transition-state theory on optB88-vdW//r²SCAN+rVV10 gives the reaction [C4H9S]* + AlCl3 → Cl* + [C4H9S]AlCl2 at a full inhibitor layer of butanethiol (bound by BuSH → C4H9S* + ½ H2; 5.9 per nm²) on bare Mo(110) (1.54 nm² cell, gas at 10 Pa) (remark: not checked against measurements; from a constrained structure, not a true saddle; the products lie above the transition state; the top may be a constrained point on the way into the layer; with estimated vibrations) a log10 of the net rate per site in s⁻¹ at 150 °C, for this reaction in the absence of competing ones of -21.3, a log10 of the net rate per site in s⁻¹ at 250 °C, for this reaction in the absence of competing ones of -17.2 and a log10 of the net rate per site in s⁻¹ at 350 °C, for this reaction in the absence of competing ones of -14.3.
transition-state theory on r²SCAN+rVV10 predicts that the reaction C6H6O3P* + H* → C6H6 + HO3P* at a full inhibitor layer of phenylphosphonic acid (bound by PhPO3H2 + OH* → PC6H6O3* + H2O; 3.4 per nm²) on amorphous SiO2 with 4.1 OH per nm² (1.45 nm² cell) (remark: this method missed its lab check on layers' densities and losses; one patch of a glass that a learned potential made; other bonds change too; the loss may only thin the layer; the slab has a lower form; with estimated vibrations) has a log10 of the net rate per site in s⁻¹ at 150 °C, for this reaction in the absence of competing ones of -25.1, a log10 of the net rate per site in s⁻¹ at 250 °C, for this reaction in the absence of competing ones of -17.9, a log10 of the net rate per site in s⁻¹ at 350 °C, for this reaction in the absence of competing ones of -12.9 and a log10 of the net rate per site in s⁻¹ at 450 °C, for this reaction in the absence of competing ones of -9.4.
transition-state theory on rev-vdW-DF2//r²SCAN+rVV10 predicts that the reaction Ru(tmm)(CO)3 → Ru(tmm)(CO)2* + CO* (Ru(tmm)(CO)3 = tricarbonyl(trimethylenemethane)ruthenium) at a full inhibitor layer of aniline (bound by aniline → C6H6N* + ½ H2; 3.7 per nm²) on clean copper (110) surface (10 Pa gas pressure, 1.08 nm² cell) (remark: not checked against measurements; from a constrained structure, not a true saddle; the product can fall back, so it assumes a further step that takes 1 s; with estimated vibrations) has a log10 of the net rate per site in s⁻¹ at 150 °C, for this reaction in the absence of competing ones of -15.1, a log10 of the net rate per site in s⁻¹ at 250 °C, for this reaction in the absence of competing ones of -14.9 and a log10 of the net rate per site in s⁻¹ at 350 °C, for this reaction in the absence of competing ones of -14.7.
transition-state theory on r²SCAN+rVV10 gives the reaction Ru(tmm)(CO)3 → Ru(tmm)(CO)2* + CO* (Ru(tmm)(CO)3 = tricarbonyl(trimethylenemethane)ruthenium) at a full inhibitor layer of butylphosphonic acid (bound by BuPO3H2 → PC4H10O3* + ½ H2; 5.4 per nm²), less one molecule per cell, on clean cobalt (0001) surface (10 Pa gas pressure, 1.47 nm² cell) (remark: not checked against measurements; from a constrained structure, not a true saddle; the final products' energy is unknown; the inhibitors move aside, over an unknown barrier; the top may be a constrained point on the way into the layer; with estimated vibrations) a log10 of the net rate per site in s⁻¹ at 150 °C, for this reaction in the absence of competing ones of -43.4, a log10 of the net rate per site in s⁻¹ at 250 °C, for this reaction in the absence of competing ones of -35.3 and a log10 of the net rate per site in s⁻¹ at 350 °C, for this reaction in the absence of competing ones of -29.8.